Relaxed structures from a DFT study of Y on Zr's site next to a vacancy of O in ZrSiO4 (I41/amd)

They can include metastable forms and reference structures, such as a clean host or a free molecule. Learned potentials proposed many of the starting structures, and made any amorphous part.

A periodic cell (O119Si30YZr29, charge +1), relaxed in HSE06:
179
Lattice="-9.9233 3.3078 -8.9489 3.3078 9.9233 8.9489 9.9233 -3.3078 -8.9489" pbc="T T T"
O 0.006 1.082 -16.011
O 1.247 3.333 -14.413
O 1.217 -0.048 -13.837
Zr 3.305 -0.006 -13.425
Si 0.002 3.282 -13.395
O -3.321 2.097 -12.986
O 3.327 2.075 -12.993
O 0.001 2.054 -12.335
O 0.005 4.461 -12.267
Si -3.313 3.315 -11.921
Si 3.311 3.294 -11.926
O 2.098 -0.012 -11.519
O 4.535 -0.018 -11.509
O 2.079 6.599 -11.506
O -2.092 3.316 -10.85
O -4.528 3.324 -10.847
O 2.098 3.292 -10.848
O 4.528 3.294 -10.849
Si 3.31 -0.01 -10.443
Zr 0.005 3.247 -10.405
Zr -6.626 3.311 -10.444
Si 3.306 6.604 -10.442
O 6.611 -1.178 -10.006
O 0.013 1.182 -10.023
O 6.589 1.237 -10.032
O -0.001 5.4 -9.984
O -3.309 1.247 -9.388
O 3.3 1.206 -9.37
O -3.285 5.421 -9.367
O 3.31 5.383 -9.375
O 3.306 7.817 -9.372
Zr -3.311 3.354 -8.956
Si 0.003 6.667 -8.963
Si 6.571 0.047 -8.929
Zr 3.321 3.292 -8.943
O -7.829 3.304 -8.544
O -5.402 3.32 -8.532
O -1.207 3.293 -8.529
O 1.222 3.295 -8.526
O 5.447 3.329 -8.537
O 1.206 -0.022 -7.874
O 5.338 0.006 -7.887
O 5.402 6.602 -7.882
O -1.208 6.678 -7.892
O 1.217 6.658 -7.896
O 7.745 0.057 -7.837
Zr 3.296 -0.002 -7.452
Si -6.618 3.313 -7.461
Si 0.006 3.309 -7.45
Zr -3.297 6.635 -7.452
Zr 3.308 6.582 -7.47
Si 6.653 3.311 -7.449
O -3.309 2.143 -7.082
O 3.309 2.085 -7.037
O 3.306 4.502 -7.043
O -3.287 4.55 -7.024
O 3.314 8.62 -7.031
O 6.618 -2.074 -6.359
O 0.016 2.097 -6.376
O 6.57 2.104 -6.373
O -6.611 4.517 -6.376
O -0.008 4.532 -6.39
O 6.667 4.533 -6.385
O -0.002 8.721 -6.377
Zr 0.011 0.009 -5.976
Zr 6.609 0.023 -5.951
Si -3.301 3.326 -5.968
Si 3.303 3.296 -5.96
Zr -6.61 6.614 -5.963
Zr 0.004 6.626 -5.98
Zr 6.597 6.627 -5.983
Si 3.311 9.832 -5.963
O 2.089 6.583 -5.551
O 2.08 0.002 -5.537
O 4.512 0 -5.543
O 8.678 0.033 -5.463
O -4.516 6.616 -5.548
O -2.083 6.63 -5.547
O 4.528 6.578 -5.546
O 8.681 3.152 -4.922
O -4.508 3.279 -4.884
O -2.097 3.274 -4.879
O 2.087 3.3 -4.886
O 4.515 3.315 -4.885
O -2.097 9.927 -4.896
O 2.096 9.878 -4.891
Si 3.301 0.003 -4.47
Zr 0.005 3.311 -4.458
Zr 6.599 3.299 -4.472
Si -3.303 6.62 -4.48
Si 3.307 6.592 -4.483
Zr 0.001 9.941 -4.475
O 9.922 5.123 -4.116
O -0.009 5.41 -4.068
O 6.67 5.399 -4.068
O 0.006 7.846 -4.081
O 6.628 7.825 -4.054
O -0.022 1.221 -4.034
O 6.589 1.227 -4.038
O -6.59 7.825 -4.038
O 3.293 1.216 -3.394
O -3.299 5.397 -3.407
O 3.305 5.389 -3.394
O -3.315 7.828 -3.4
O 3.318 7.806 -3.408
Zr -3.305 3.327 -2.982
Zr 3.3 3.302 -2.97
Si 0.001 6.635 -3.019
Si 6.647 6.607 -2.985
Zr -3.314 9.931 -2.99
Zr 3.316 9.897 -2.992
Zr 9.922 3.132 -2.907
O 5.407 3.327 -2.562
O 7.845 3.311 -2.557
O 1.204 3.367 -2.55
O -5.408 9.923 -2.571
O -1.22 9.933 -2.575
O 1.219 9.933 -2.573
O -1.228 3.361 -2.549
O 1.187 -0.031 -1.918
O 5.423 6.604 -1.914
O 7.872 6.578 -1.915
O -1.211 6.664 -1.934
O 1.213 6.656 -1.933
Si 6.621 3.328 -1.49
Si -0.009 3.357 -1.463
Zr -3.322 6.625 -1.502
Zr 3.326 6.594 -1.512
Si -0.001 9.964 -1.518
Zr 9.919 6.697 -1.366
O 9.922 4.542 -1.157
O 3.313 2.099 -1.074
O 3.33 4.526 -1.072
O -3.299 8.702 -1.08
O 3.296 8.675 -1.078
O -3.32 11.137 -1.085
O -0.021 2.061 -0.498
O 6.625 4.545 -0.421
O -0.006 4.603 -0.389
O -0.002 8.749 -0.434
O 6.607 8.692 -0.429
Zr 0.001 6.707 -0.119
Si 3.351 3.311 0.008
Zr 6.585 6.618 0.011
Si -3.314 9.923 -0.014
Si 3.308 9.89 -0.006
Zr -6.603 13.211 -0.007
O 4.473 6.626 0.406
O 11.125 6.631 0.439
O 8.703 6.651 0.447
O -2.013 6.567 0.466
O 2.009 6.554 0.468
O -2.089 9.927 1.042
O 2.083 9.911 1.046
O 2.178 3.331 1.106
O 4.584 3.301 1.057
Zr -0.004 10.016 1.433
Y 0 3.194 1.521
Si 3.267 6.606 1.498
Si 9.918 6.637 1.527
O 6.603 5.416 1.907
O 6.591 7.834 1.908
O -0.003 7.845 1.983
O 3.349 5.399 2.574
O 3.257 7.831 2.561
O -3.324 12.016 2.555
Si 6.609 6.625 2.985
O -1.226 10.087 3.317
O 1.221 10.091 3.318
Si -0.004 7.323 3.489
O 1.236 6.46 4.025
O 5.398 6.632 4.062
Si -0.002 10.01 4.357
Zr 3.315 6.594 4.474
O 3.25 8.708 4.871
O 6.612 8.711 5.552
O 0 10.988 5.617
Si 3.271 9.909 5.966
O 2.036 9.855 7.025

A periodic cell (O119Si30YZr29, charge -1), relaxed in HSE06:
179
Lattice="-9.9233 3.3078 -8.9489 3.3078 9.9233 8.9489 9.9233 -3.3078 -8.9489" pbc="T T T"
O -0.002 1.144 -16.006
O 1.258 3.325 -14.401
O 1.213 -0.015 -13.836
Zr 3.306 0.002 -13.421
Si 0 3.309 -13.392
O -3.332 2.088 -12.994
O 3.328 2.086 -12.992
O 0.001 2.085 -12.324
O 0 4.516 -12.309
Zr -0.004 0.001 -11.932
Si -3.316 3.309 -11.928
Si 3.314 3.308 -11.93
O 2.086 -0.001 -11.516
O 4.516 -0.006 -11.511
O 2.089 6.622 -11.52
O -2.098 3.303 -10.856
O 2.098 3.308 -10.855
O 4.526 3.306 -10.85
O -4.527 3.309 -10.849
Si 3.298 -0.001 -10.44
Zr -6.619 3.31 -10.437
Zr 0 3.312 -10.432
Si 3.303 6.626 -10.443
O 6.6 -1.212 -10.027
O -0.005 1.212 -10.014
O 6.585 1.215 -10.028
O 0.004 5.399 -10.017
O -3.314 1.224 -9.366
O 3.288 1.217 -9.37
O -3.28 5.399 -9.373
O 3.305 5.402 -9.375
O 3.303 7.837 -9.367
Si 0.007 6.62 -8.958
Si 6.565 0.002 -8.946
Zr -3.307 3.308 -8.945
Zr 3.309 3.307 -8.949
O -7.824 3.303 -8.535
O -5.397 3.311 -8.524
O -1.214 3.306 -8.525
O 1.217 3.308 -8.525
O 5.404 3.31 -8.53
O 1.201 -0.003 -7.871
O 5.331 -0.007 -7.896
O -1.202 6.62 -7.875
O 1.219 6.616 -7.878
O 5.402 6.611 -7.878
O 7.734 0.02 -7.847
Zr 3.289 -0.001 -7.452
Si -6.615 3.307 -7.455
Si 0.002 3.307 -7.452
Si 6.618 3.305 -7.457
Zr -3.288 6.614 -7.455
Zr 3.309 6.611 -7.466
O -3.308 2.086 -7.036
O 3.306 2.092 -7.038
O -3.298 4.518 -7.036
O 3.312 4.518 -7.042
O 3.309 8.658 -7.022
O 6.605 -2.096 -6.379
O 0 2.092 -6.38
O 6.597 2.096 -6.379
O -6.608 4.516 -6.375
O 0.002 4.524 -6.381
O 6.623 4.526 -6.391
O 0.001 8.71 -6.39
Zr 6.616 0.003 -5.966
Si -3.305 3.301 -5.964
Si 3.314 3.307 -5.963
Zr -6.616 6.616 -5.966
Zr 0.007 6.62 -5.97
Zr 6.614 6.612 -5.967
Si 3.307 9.889 -5.967
O 2.083 0.001 -5.539
O 4.514 -0.001 -5.548
O 8.666 0.017 -5.452
O -4.516 6.611 -5.55
O -2.085 6.618 -5.543
O 2.093 6.604 -5.545
O 4.528 6.6 -5.545
O -4.52 3.304 -4.889
O -2.09 3.305 -4.891
O 2.095 3.308 -4.893
O 4.527 3.312 -4.889
O 8.718 3.281 -4.917
O -2.1 9.92 -4.894
O 2.092 9.908 -4.887
Si 3.305 0.001 -4.472
Zr 0.004 3.317 -4.464
Zr 6.646 3.303 -4.481
Si -3.306 6.616 -4.475
Si 3.311 6.611 -4.476
Zr -0.004 9.931 -4.478
O 0.001 5.414 -4.059
O 6.623 5.401 -4.059
O 0.002 7.842 -4.068
O 6.614 7.83 -4.058
O -0.003 1.223 -4.048
O 6.589 1.22 -4.044
O -6.588 7.836 -4.044
O -3.306 1.215 -3.405
O 3.304 1.216 -3.399
O -3.306 5.401 -3.401
O 3.308 5.4 -3.399
O 9.917 5.402 -3.404
O -3.315 7.832 -3.403
O 3.315 7.827 -3.404
Si -0.001 0.001 -2.981
Zr -3.306 3.306 -2.979
Zr 3.318 3.308 -2.981
Zr 9.926 3.304 -3.03
Si 0 6.632 -2.989
Si 6.617 6.614 -2.985
Zr -3.319 9.924 -2.987
O -1.214 3.347 -2.568
O 1.22 3.346 -2.569
O 5.412 3.313 -2.562
O 7.843 3.309 -2.575
O -5.403 9.934 -2.563
O -1.223 9.927 -2.568
O 1.21 9.933 -2.566
O 1.22 -0.012 -1.917
O -1.221 6.647 -1.926
O 1.222 6.648 -1.925
O 5.4 6.611 -1.913
O 7.83 6.621 -1.911
Si 0.004 3.344 -1.485
Si 6.632 3.309 -1.496
Zr -3.308 6.611 -1.494
Zr 3.307 6.61 -1.496
Zr 9.926 6.612 -1.494
Si -0.007 9.942 -1.497
O 3.327 2.096 -1.076
O 3.339 4.523 -1.078
O 9.923 4.527 -1.079
O -3.308 8.705 -1.073
O 3.299 8.703 -1.071
O -3.305 11.137 -1.073
O 0.003 2.079 -0.49
O 6.642 4.527 -0.425
O 0.002 4.595 -0.443
O -0.004 8.726 -0.425
O 6.591 8.704 -0.423
Zr -0.002 0.03 0.006
Si 3.36 3.311 0.003
Zr 6.614 6.615 -0.001
Zr 0 6.656 -0.011
Si -3.307 9.921 -0.002
Si 3.297 9.919 0.002
O -2.088 6.592 0.421
O 2.087 6.593 0.421
O 4.518 6.617 0.415
O 8.702 6.623 0.419
O 11.13 6.615 0.412
O 2.191 3.327 1.102
O 4.594 3.302 1.052
O -2.093 9.92 1.071
O 2.082 9.919 1.074
Y 0 3.353 1.523
Si 3.305 6.613 1.492
Si 9.92 6.62 1.489
Zr -0.004 9.9 1.5
O 6.616 5.401 1.908
O -0.001 7.807 1.902
O 6.602 7.829 1.909
O 3.326 5.405 2.57
O 3.301 7.835 2.557
O -3.31 12.012 2.564
Si 0 6.444 2.868
Si 6.606 6.615 2.984
Zr 3.3 9.923 2.988
O -1.218 9.925 3.399
O 1.212 9.924 3.4
O 1.206 6.591 4.033
O 5.394 6.621 4.058
Zr 3.278 6.613 4.468
Si -0.003 9.919 4.472
O 3.3 8.714 4.886
O 6.617 8.709 5.55
O 2.086 9.914 7.033

A periodic cell (O119Si30YZr29, charge +1), relaxed in DD-r2SCAN (25.7% exact exchange):
179
Lattice="-9.8774 3.2925 -8.9279 3.2925 9.8774 8.9279 9.8774 -3.2925 -8.9279" pbc="T T T"
O 0.004 1.084 -15.966
O 1.241 3.319 -14.373
O 1.211 -0.046 -13.809
Zr 3.289 -0.005 -13.393
Si 0 3.268 -13.361
O 3.311 2.066 -12.956
O -3.307 2.087 -12.949
O -0.001 2.045 -12.31
O 0.004 4.442 -12.241
Si -3.299 3.301 -11.892
Si 3.294 3.279 -11.897
O 2.086 -0.011 -11.485
O 4.513 -0.018 -11.476
O 2.067 6.572 -11.474
O -4.51 3.309 -10.826
O -2.083 3.302 -10.83
O 2.085 3.278 -10.827
O 4.506 3.279 -10.828
Si 3.292 -0.009 -10.417
Zr 0.004 3.234 -10.38
Zr -6.597 3.296 -10.418
Si 3.29 6.576 -10.417
O 6.579 -1.173 -9.976
O 0.011 1.178 -9.993
O 6.556 1.232 -10.003
O -0.003 5.374 -9.956
O -3.294 1.244 -9.37
O 3.283 1.203 -9.352
O 3.293 5.359 -9.357
O 3.289 7.783 -9.353
O -3.27 5.396 -9.35
Si 6.54 0.047 -8.907
Zr -3.297 3.339 -8.934
Zr 3.304 3.278 -8.921
Si 0.001 6.635 -8.94
O -7.795 3.29 -8.518
O -5.377 3.306 -8.505
O -1.204 3.279 -8.502
O 1.215 3.281 -8.499
O 5.418 3.315 -8.511
O 1.2 -0.022 -7.859
O 5.312 0.005 -7.873
O -1.204 6.648 -7.877
O 1.211 6.627 -7.881
O 5.374 6.572 -7.867
O 7.708 0.059 -7.822
Zr 3.291 6.554 -7.452
Zr 3.278 -0.001 -7.433
Si -6.589 3.298 -7.443
Si 0.004 3.295 -7.432
Si 6.618 3.295 -7.43
Zr -3.282 6.605 -7.433
O -3.295 2.133 -7.059
O 3.292 2.075 -7.014
O -3.273 4.531 -7.001
O 3.289 4.484 -7.021
O 3.297 8.584 -7.008
O 0.015 2.087 -6.365
O 6.532 2.094 -6.362
O -6.581 4.498 -6.365
O -0.01 4.513 -6.378
O 6.636 4.514 -6.374
O -0.004 8.68 -6.366
O 6.586 -2.063 -6.349
Zr 0.009 0.01 -5.961
Si -3.287 3.311 -5.954
Zr 0.003 6.596 -5.964
Zr 6.565 6.598 -5.968
Zr 6.576 0.023 -5.936
Si 3.285 3.282 -5.945
Zr -6.58 6.584 -5.948
Si 3.294 9.792 -5.948
O 2.068 0.003 -5.518
O 4.49 0 -5.524
O 4.506 6.548 -5.526
O -4.497 6.586 -5.529
O -2.073 6.601 -5.527
O 2.078 6.555 -5.532
O 8.635 0.035 -5.443
O 8.639 3.137 -4.916
O -4.49 3.263 -4.877
O -2.088 3.258 -4.872
O 2.074 3.286 -4.879
O 4.493 3.302 -4.877
O 2.084 9.834 -4.883
O -2.086 9.882 -4.889
Si 3.284 0.003 -4.458
Zr 6.565 3.284 -4.461
Si -3.289 6.589 -4.467
Si 3.29 6.562 -4.471
Zr 0 9.896 -4.464
Zr 0.003 3.297 -4.446
O 9.874 5.099 -4.108
O -0.01 5.385 -4.05
O 6.638 5.374 -4.053
O 0.005 7.811 -4.063
O -0.023 1.217 -4.018
O 6.556 1.223 -4.023
O -6.561 7.791 -4.022
O 6.596 7.791 -4.038
O 3.276 1.213 -3.391
O -3.284 5.371 -3.403
O 3.287 5.364 -3.39
O -3.302 7.794 -3.396
O 3.301 7.772 -3.404
Zr -3.291 3.308 -2.973
Zr 3.283 3.288 -2.962
Si 0 6.605 -3.008
Si 6.614 6.576 -2.977
Zr -3.299 9.885 -2.981
Zr 3.299 9.852 -2.984
Zr 9.875 3.12 -2.899
O 5.379 3.312 -2.55
O -5.383 9.879 -2.558
O -1.216 9.889 -2.562
O 1.213 9.888 -2.56
O -1.225 3.346 -2.537
O 7.808 3.298 -2.547
O 1.198 3.351 -2.538
O 1.181 -0.03 -1.917
O 7.836 6.547 -1.916
O -1.208 6.634 -1.931
O 1.207 6.627 -1.93
O 5.396 6.573 -1.914
Si -0.011 3.342 -1.458
Si 6.589 3.314 -1.486
Zr -3.307 6.593 -1.498
Zr 3.309 6.564 -1.507
Si -0.002 9.92 -1.513
Zr 9.872 6.664 -1.364
O 3.296 2.088 -1.066
O 3.315 4.506 -1.063
O 9.874 4.521 -1.148
O 3.278 8.634 -1.068
O -3.284 8.661 -1.07
O -3.306 11.087 -1.076
O -0.023 2.054 -0.498
O 6.594 4.525 -0.424
O -0.007 4.583 -0.394
O -0.003 8.711 -0.435
O 6.576 8.651 -0.432
Zr -0.001 6.679 -0.112
Si 3.334 3.295 0.009
Zr 6.554 6.588 0.012
Si 3.291 9.845 -0.005
Si -3.3 9.878 -0.012
Zr -6.575 13.153 -0.004
O 4.454 6.597 0.411
O 11.073 6.598 0.443
O -2.007 6.535 0.472
O 1.999 6.522 0.475
O 8.66 6.618 0.452
O 4.563 3.285 1.05
O -2.08 9.882 1.036
O 2.071 9.866 1.04
O 2.166 3.317 1.099
Zr -0.005 9.971 1.431
Y -0.001 3.192 1.521
Si 3.253 6.575 1.497
Si 9.871 6.607 1.523
O 6.571 5.39 1.909
O 6.56 7.8 1.91
O -0.004 7.809 1.982
O -3.31 11.96 2.544
O 3.338 5.373 2.565
O 3.24 7.797 2.551
Si 6.578 6.595 2.98
O -1.222 10.04 3.316
O 1.214 10.044 3.317
Si -0.005 7.286 3.479
O 1.23 6.429 4.011
O 5.372 6.602 4.049
Si -0.004 9.965 4.35
Zr 3.3 6.564 4.464
O 3.233 8.667 4.865
O 6.58 8.671 5.535
O -0.001 10.941 5.601
Si 3.255 9.864 5.953
O 2.024 9.808 7.003

A periodic cell (O119Si30YZr29, charge -1), relaxed in DD-r2SCAN (25.7% exact exchange):
179
Lattice="-9.8774 3.2925 -8.9279 3.2925 9.8774 8.9279 9.8774 -3.2925 -8.9279" pbc="T T T"
O -0.002 1.142 -15.963
O 1.252 3.308 -14.362
O 1.208 -0.015 -13.809
Zr 3.29 0.001 -13.39
Si 0 3.291 -13.361
O -3.318 2.077 -12.958
O 3.313 2.075 -12.957
O 0 2.072 -12.299
O 0 4.495 -12.286
Si -3.301 3.294 -11.901
Si 3.298 3.293 -11.902
O 2.075 -0.002 -11.484
O 4.496 -0.007 -11.479
O 2.078 6.591 -11.488
O -4.508 3.294 -10.829
O -2.087 3.287 -10.836
O 2.086 3.292 -10.836
O 4.505 3.291 -10.83
Si 3.283 -0.002 -10.416
Zr -6.589 3.294 -10.413
Zr -0.001 3.296 -10.408
Si 3.287 6.596 -10.418
O 6.57 -1.208 -9.999
O -0.005 1.207 -9.985
O 6.554 1.209 -10
O 0.003 5.372 -9.989
O 3.273 1.212 -9.354
O -3.265 5.373 -9.357
O 3.289 5.376 -9.359
O -3.299 1.22 -9.35
O 3.288 7.802 -9.35
Si 6.535 0.001 -8.926
Zr -3.292 3.293 -8.924
Zr 3.293 3.292 -8.929
Si 0.007 6.588 -8.937
O -7.789 3.287 -8.51
O -5.371 3.295 -8.499
O -1.21 3.29 -8.5
O 1.212 3.292 -8.5
O 5.375 3.295 -8.506
O 1.196 -0.003 -7.857
O 5.306 -0.008 -7.884
O -1.198 6.589 -7.862
O 1.214 6.584 -7.865
O 5.375 6.58 -7.865
O 7.699 0.019 -7.834
Zr 3.273 -0.002 -7.435
Si -6.585 3.292 -7.437
Si 0.001 3.291 -7.435
Si 6.585 3.29 -7.44
Zr -3.272 6.583 -7.438
Zr 3.293 6.58 -7.448
O -3.293 2.075 -7.014
O 3.29 2.081 -7.016
O -3.283 4.498 -7.015
O 3.296 4.498 -7.021
O 3.293 8.619 -7
O 6.573 -2.086 -6.369
O 0 2.081 -6.37
O 6.564 2.085 -6.369
O -6.577 4.496 -6.365
O 0.001 4.504 -6.371
O 6.591 4.505 -6.382
O 0 8.667 -6.38
Zr 6.585 0.002 -5.952
Si -3.29 3.285 -5.95
Zr -6.585 6.585 -5.953
Zr 0.007 6.589 -5.956
Zr 6.583 6.581 -5.953
Si 3.291 9.845 -5.953
Si 3.298 3.291 -5.95
O 2.072 0.001 -5.521
O 4.494 -0.002 -5.531
O -4.496 6.58 -5.533
O -2.074 6.587 -5.525
O 2.082 6.573 -5.527
O 4.508 6.569 -5.527
O 8.624 0.014 -5.434
O -4.501 3.288 -4.883
O -2.079 3.289 -4.885
O 2.084 3.292 -4.888
O 4.507 3.297 -4.884
O 8.676 3.265 -4.911
O -2.089 9.873 -4.888
O 2.081 9.862 -4.88
Si 3.289 0 -4.462
Zr 0.003 3.301 -4.454
Zr 6.613 3.287 -4.471
Si -3.291 6.585 -4.465
Si 3.295 6.58 -4.466
Zr -0.004 9.885 -4.468
O 0.002 7.806 -4.053
O -0.003 1.217 -4.034
O 6.557 1.215 -4.03
O 0.001 5.387 -4.044
O 6.592 5.374 -4.045
O -6.557 7.801 -4.03
O 6.583 7.794 -4.043
O -3.291 1.209 -3.403
O 3.289 1.211 -3.397
O -3.291 5.375 -3.399
O 3.292 5.373 -3.397
O 9.871 5.375 -3.401
O -3.3 7.796 -3.4
O 3.3 7.791 -3.401
Si -0.002 0.001 -2.973
Zr -3.291 3.29 -2.973
Zr 3.302 3.292 -2.974
Zr 9.879 3.288 -3.022
Si 0 6.601 -2.981
Si 6.586 6.583 -2.978
Zr -3.304 9.878 -2.98
Zr 3.288 9.877 -2.975
O -1.21 3.33 -2.557
O 1.215 3.329 -2.558
O 5.386 3.297 -2.551
O 7.807 3.293 -2.565
O -5.377 9.888 -2.552
O -1.218 9.88 -2.556
O 1.205 9.886 -2.554
O 1.215 -0.012 -1.918
O -1.217 6.616 -1.925
O 1.217 6.617 -1.924
O 5.374 6.58 -1.914
O 7.795 6.59 -1.912
Si 0.003 3.328 -1.482
Si 6.601 3.293 -1.493
Zr -3.292 6.58 -1.491
Zr 3.292 6.579 -1.492
Zr 9.88 6.581 -1.491
Si -0.008 9.895 -1.493
O 3.311 2.084 -1.068
O 3.323 4.503 -1.071
O 9.877 4.506 -1.071
O -3.293 8.663 -1.066
O 3.284 8.662 -1.063
O -3.29 11.086 -1.066
O 0.002 2.069 -0.493
O 6.611 4.507 -0.43
O 0.002 4.574 -0.449
O -0.005 8.685 -0.428
O 6.56 8.662 -0.427
Zr -0.002 0.03 0.008
Si 3.344 3.294 0.003
Zr 0 6.624 -0.008
Zr 6.583 6.584 -0.002
Si -3.293 9.875 -0.002
Si 3.282 9.873 0.002
O -2.08 6.563 0.423
O 2.078 6.564 0.424
O 4.5 6.586 0.419
O 8.661 6.591 0.423
O 11.079 6.583 0.416
O 4.573 3.286 1.044
O 2.179 3.311 1.095
O -2.083 9.875 1.064
O 2.071 9.873 1.067
Y 0 3.342 1.52
Si 3.291 6.582 1.488
Si 9.874 6.588 1.486
Zr -0.005 9.855 1.496
O 6.585 5.374 1.909
O -0.002 7.772 1.904
O 6.572 7.793 1.91
O 3.286 7.799 2.546
O 3.313 5.378 2.559
O -3.295 11.955 2.552
Si 0 6.417 2.863
Si 6.575 6.584 2.977
Zr 3.285 9.877 2.981
O -1.214 9.879 3.396
O 1.207 9.878 3.398
O 1.201 6.56 4.018
O 5.368 6.59 4.043
Zr 3.264 6.582 4.457
Si -0.003 9.873 4.461
O 3.285 8.672 4.88
O 6.586 8.667 5.531
O 2.075 9.868 7.011

A periodic cell (O119Si30YZr29, charge +1), relaxed in r2SCAN:
179
Lattice="-9.9343 3.3114 -8.9818 3.3114 9.9343 8.9818 9.9343 -3.3114 -8.9818" pbc="T T T"
O 0.004 1.095 -16.062
O 1.249 3.34 -14.462
O 1.219 -0.044 -13.892
Zr 3.307 -0.005 -13.474
Si 0 3.288 -13.443
O -3.325 2.098 -13.029
O 3.329 2.077 -13.035
O 0 2.057 -12.385
O 0.004 4.469 -12.315
Si -3.318 3.319 -11.964
Si 3.313 3.298 -11.969
O 2.097 -0.011 -11.555
O 4.54 -0.018 -11.546
O 2.079 6.61 -11.544
O -4.536 3.328 -10.89
O -2.094 3.321 -10.894
O 2.096 3.298 -10.891
O 4.533 3.298 -10.893
Si 3.312 -0.009 -10.48
Zr -6.635 3.316 -10.481
Si 3.309 6.614 -10.479
Zr 0.004 3.253 -10.442
O 0.011 1.187 -10.054
O 6.594 1.239 -10.064
O 6.618 -1.182 -10.036
O -0.003 5.405 -10.016
O 3.302 1.211 -9.408
O -3.313 1.251 -9.426
O -3.288 5.426 -9.406
O 3.311 5.389 -9.413
O 3.308 7.83 -9.409
Si 6.578 0.047 -8.961
Zr 3.323 3.297 -8.975
Zr -3.316 3.358 -8.988
Si 0.001 6.674 -8.994
O -7.841 3.309 -8.57
O -5.407 3.325 -8.558
O -1.212 3.298 -8.555
O 1.223 3.301 -8.552
O 5.448 3.334 -8.563
O 1.208 -0.022 -7.907
O 5.342 0.005 -7.919
O 7.755 0.06 -7.869
O 5.404 6.61 -7.914
O -1.212 6.686 -7.923
O 1.219 6.666 -7.928
Zr 3.297 -0.001 -7.478
Si -6.627 3.318 -7.488
Si 0.005 3.314 -7.477
Si 6.656 3.314 -7.475
Zr -3.302 6.643 -7.478
Zr 3.31 6.592 -7.497
O -3.314 2.145 -7.104
O 3.311 2.086 -7.057
O 3.308 4.512 -7.064
O 3.317 8.634 -7.051
O -3.291 4.558 -7.045
O 6.624 -2.074 -6.387
O 0.016 2.098 -6.403
O 6.568 2.105 -6.4
O -6.619 4.525 -6.403
O -0.011 4.54 -6.416
O 6.674 4.54 -6.412
O -0.003 8.729 -6.403
Zr 0.009 0.01 -5.997
Zr 6.614 0.023 -5.972
Si -3.306 3.329 -5.99
Si 3.304 3.302 -5.981
Zr -6.618 6.622 -5.984
Zr 0.003 6.634 -5.999
Zr 6.603 6.635 -6.004
Si 3.313 9.85 -5.984
O 2.079 0.003 -5.551
O 4.517 -0.001 -5.558
O -4.524 6.623 -5.563
O -2.084 6.638 -5.561
O 2.089 6.593 -5.566
O 4.533 6.587 -5.56
O 8.685 0.036 -5.478
O 8.688 3.149 -4.949
O -4.517 3.281 -4.907
O -2.099 3.277 -4.901
O 2.085 3.306 -4.908
O 4.52 3.322 -4.906
O -2.098 9.938 -4.917
O 2.095 9.892 -4.912
Si 3.304 0.003 -4.485
Zr 0.004 3.315 -4.473
Zr 6.603 3.303 -4.488
Si -3.308 6.627 -4.494
Si 3.309 6.601 -4.498
Zr 0 9.952 -4.491
O 9.932 5.127 -4.131
O -0.01 5.415 -4.075
O 6.677 5.404 -4.079
O 6.633 7.837 -4.063
O 0.005 7.857 -4.088
O -0.022 1.225 -4.043
O 6.594 1.231 -4.047
O -6.598 7.837 -4.047
O 3.296 1.221 -3.411
O -3.304 5.4 -3.423
O 3.307 5.395 -3.41
O -3.321 7.839 -3.416
O 3.32 7.819 -3.424
Zr -3.31 3.327 -2.992
Zr 3.301 3.307 -2.98
Si 0 6.643 -3.026
Si 6.652 6.614 -2.996
Zr -3.318 9.942 -2.999
Zr 3.318 9.909 -3.002
Zr 9.932 3.14 -2.916
O 5.409 3.331 -2.566
O 7.853 3.317 -2.563
O -1.232 3.364 -2.552
O 1.206 3.37 -2.553
O -5.413 9.937 -2.574
O -1.224 9.945 -2.578
O 1.221 9.945 -2.576
O 1.189 -0.029 -1.929
O 5.426 6.611 -1.926
O 7.881 6.584 -1.927
O -1.216 6.671 -1.942
O 1.215 6.664 -1.942
Si 6.627 3.333 -1.495
Si -0.011 3.361 -1.467
Zr -3.326 6.631 -1.506
Zr 3.328 6.602 -1.516
Si -0.002 9.975 -1.522
Zr 9.929 6.701 -1.374
O 9.931 4.549 -1.154
O 3.314 2.099 -1.073
O 3.333 4.533 -1.07
O -3.303 8.71 -1.077
O 3.297 8.683 -1.075
O -3.325 11.152 -1.083
O -0.023 2.066 -0.498
O -0.007 4.61 -0.395
O 6.632 4.552 -0.426
O 6.613 8.7 -0.434
O -0.003 8.757 -0.438
Zr -0.001 6.714 -0.111
Si 3.353 3.315 0.009
Zr 6.592 6.626 0.012
Si -3.319 9.934 -0.012
Si 3.31 9.902 -0.005
Zr -6.613 13.23 -0.004
O 4.48 6.636 0.413
O 11.139 6.637 0.445
O -2.017 6.571 0.476
O 2.01 6.559 0.479
O 8.708 6.657 0.454
O -2.091 9.939 1.043
O 2.082 9.923 1.047
O 2.176 3.337 1.106
O 4.59 3.303 1.057
Zr -0.005 10.027 1.441
Y -0.001 3.211 1.531
Si 3.273 6.613 1.506
Si 9.928 6.645 1.532
O 6.608 5.42 1.92
O 6.598 7.845 1.921
O -0.004 7.855 1.994
O 3.36 5.403 2.58
O 3.259 7.842 2.567
O -3.33 12.028 2.56
Si 6.616 6.633 2.998
O -1.23 10.101 3.336
O 1.223 10.105 3.337
Si -0.005 7.325 3.5
O 1.238 6.46 4.032
O 5.402 6.641 4.074
Si -0.003 10.021 4.377
Zr 3.319 6.602 4.491
O 3.252 8.716 4.894
O 6.618 8.72 5.569
O -0.001 11.004 5.635
Si 3.274 9.921 5.989
O 2.036 9.865 7.046
